We ran binary-encounter-Bethe (BEB) theory on Hartree-Fock orbitals with an ωB97M-V threshold on gaseous B(O)H (name: hydridooxoboron) (remark: not checked against measurements) and found that its Maxwellian electron-impact ionization rate coefficient at Te = 2 eV is 2.1e-17 m³/s, its Maxwellian electron-impact ionization rate coefficient at Te = 3 eV is 2.8e-16 m³/s, its Maxwellian electron-impact ionization rate coefficient at Te = 5 eV is 2.7e-15 m³/s and its Maxwellian electron-impact ionization rate coefficient at Te = 10 eV is 1.8e-14 m³/s. When an In atom (bonded to 6 O at 2.13 to 2.22 Å) in amorphous InGaZnO4 (cooled at 3 K/ps) (defect-free, quenched sample 2) is calculated with r2SCAN (remark: such values missed their lab check, which had only other elements; a learned potential made the glass), the ¹¹⁵In NQCC (C_Q) is -120 MHz and the quadrupole asymmetry parameter η is 0.44. We ran PBEsol on germanium atoms randomly occupying silicon lattice sites in CoSi2 in Fm-3m, #225 (4% of Si sites, equivalent to 2.9 per 100 total lattice sites) and found that its minimum interatomic distance r_min for Ge-Ge pairs is 2.70 Å, its shortest Ge–Co distance is 2.33 Å, its shortest Ge–Si distance is 2.66 Å, its minimum interatomic distance r_min for Co-Co pairs is 3.68 Å, its shortest Co–Si distance is 2.26 Å and its minimum interatomic distance r_min for Si-Si pairs is 2.61 Å. We ran TASK on r2SCAN geometries on 3C-SiC (F-43m) with Ge on 1.56% of the Si sites (7.6×10²⁰ cm⁻³) (periodic array of neutral dopants, at the undoped r2SCAN lattice, no spin-orbit coupling) (remark: not checked against measurements) and found that its doped-to-undoped conduction band velocity ratio at the filling level for one electron per dopant, corrected for supercell band folding is 1, its spectral weight of the unfolded conduction band at the level corresponding to one electron per dopant is 100 %, its Ge character of the conduction band at the Fermi level corresponding to one electron per dopant is 1.2 % and its percentage contribution of the replaced atom to the undoped conduction band, at the level it would fill to if each dopant gave one electron is 1.1 %. We ran RPBE on the FCC Ag grain boundary (Σ9, asymmetric tilt, axis [1-10], planes (111)/(-1-15)) (remark: the same calculation in r2SCAN missed its lab check; may depend on the cell's size) and found that its γGB is 0.331 J/m^2. When the gas-phase DEA pathway of AlCl(SH) with AlCl⁻ as the ionic fragment and SH as the neutral fragment is calculated with CCSD(T)//ωB97X-D3(BJ) (remark: not checked against measurements), the thermochemical threshold at 0 K is 1.83 eV. We ran scalar-relativistic r2SCAN on a pair of neutral B and Zn atoms in vacuum (lowest state found, referenced to the free atoms) (remark: not checked against measurements) and found that its interaction energy at a separation of 1.4 Å is 3.769 eV, its interaction energy at a separation of 1.5 Å is 2.092 eV, its interaction energy at a separation of 1.6 Å is 1.065 eV, its interaction energy at a separation of 1.8 Å is -0.195 eV and its interaction energy at a separation of 2 Å is -0.648 eV. When Cl_i in Ru in P6_3/mmc, #194 is calculated with RPBE + defect scattering theory, the average residual resistivity per at.% over crystal directions, dilute limit is 9.17 μΩ cm per at.%. We ran optB88-vdW//rev-vdW-DF2 on the H-transfer step from adsorbed MoHI3 to the Mo(110) surface, MoHI3* → MoI3* + H* (remark: the same calculation in rev-vdW-DF2 missed its lab check) and found that its energy barrier for the surface reaction from the adsorbed initial state is 0.34 eV. When near-interface regular Hf–O bond, a-HfO2 on a-SiO2 (2.1 Å into the amorphous HfO2 from interface 1, total charge 0, reaction: among the atoms of Hf-O + H2O, a step that breaks Hf-O, Hf-O, Hf-O and O-H and forms Hf-O, Hf-O, Hf-O, Hf-O, Hf-O and O-H) is calculated with r2SCAN+rVV10 (remark: one path at one site in one model; a more direct path may be much lower; not checked against measurements), the energy at the top of the minimum-energy path relative to the unreacted neutral site and isolated H2O is 1.55 eV. We ran DD-PBE0 on HSE06 geometries on Fe_Al in alpha-Al2O3 (charge 0, spin 5/2, about C3 symmetry, nucleus: Al with 6 O at 1.85 to 1.98 Å, 3.47 Å from the atom with the most spin, mean of 3 alike) (remark: the isotropic part lacks core polarization) and found that its ²⁷Al isotropic hyperfine coupling constant is 0.87 MHz and its ²⁷Al anisotropic hyperfine constant b (A∥ = a + 2b) is 0.57 MHz. When gaseous SnMe3(OAc)⁺ (doublet, cation of: (acetato)trimethyltin) is calculated with ωB97X-D3(BJ), the maximum Hirshfeld α − β electron population of any one Me ligand is 0.77 and the Hirshfeld spin population on the acetato ligand is 0.03.